Calculated properties

r2SCAN run on monoclinic GdHf2TaB6 [Pm] finished: largest site-resolved magnetic moment = 7.07 μB, volume magnetization μ0M = 0.00 T, spin polarization ratio at the Fermi energy (absolute value) = 0.0 %, energy by which FM order is favored over the best competing order = -3 meV per magnetic atom